formula	case	theory	remark	result
amorphous InZnO_x (In/Zn = 5/1)	In atom (bonded to 5 O at 2.08 to 2.34 Å), defect-free, melt-quenched sample 6	r2SCAN	such values missed their lab check, which had only other elements; a learned potential made the glass	¹¹⁵In NQCC (C_Q) 145 MHz; EFG tensor asymmetry 0.33
amorphous In-Ga oxide (In:Ga = 2:1)	In atom (bonded to 6 O at 2.16 to 2.31 Å), defect-free, quenched sample 8	r2SCAN	such values missed their lab check, which had only other elements; a learned potential made the glass	¹¹⁵In NQCC (C_Q) 215 MHz; EFG tensor asymmetry 0.21
amorphous InZnO_x (In/Zn = 2/1)	In atom (bonded to 6 O at 2.14 to 2.40 Å), defect-free, melt-quenched sample 7	HSE06 on r2SCAN geometries	such values missed their lab check, which had only other elements; a learned potential made the glass	¹¹⁵In NQCC (C_Q) 181 MHz
amorphous In-Ga-Zn oxide (In:Ga:Zn = 3:1:1)	In atom (bonded to 5 O; 3.17 Å from the defect) at an O vacancy holding one H (charge -1; as H on metal; the missing O was bonded to 2 In, 1 Ga and 1 Zn; nearest metals Zn at 2.0 Å, Ga at 2.1 Å, In at 2.3 Å, In at 2.5 Å and In at 3.2 Å)	r2SCAN	such values missed their lab check, which had only other elements; a learned potential made the glass; it may ionize in a larger cell; metals trap two of the electrons, and in HSE06 such forms are almost never as stable as charge +1	¹¹⁵In NQCC (C_Q) 268 MHz; EFG tensor asymmetry 0.58